Simulation summary

When an O atom (bonded to 1 In, 2 Ga and 1 Zn at 1.90 to 2.50 Å) in In-Ga-Zn oxide (amorphous, 2:3:1 metal atomic ratio) (melt-quench model no. 1, without defects) is calculated with LAK on r²SCAN geometries (remark: such values missed their lab check; a learned potential made the glass), the ¹⁷O C_Q is 3.23 MHz. We ran detailed balance with unit sticking on r²SCAN+rVV10//rev-vdW-DF2 on AlFI2 adsorbed at the Al-terminated γ-TiAl(110) surface (remark: the same calculation in rev-vdW-DF2 missed its lab check on binding energies; some starts fell apart, so it may be short-lived; the slab's lower magnetic state isn't used) and found that its common logarithm of the desorption rate coefficient k_des in s⁻¹ at 200 °C is -8.9, its common logarithm of the desorption rate coefficient k_des in s⁻¹ at 300 °C is -4.3 and its common logarithm of the desorption rate coefficient k_des in s⁻¹ at 400 °C is -1.1.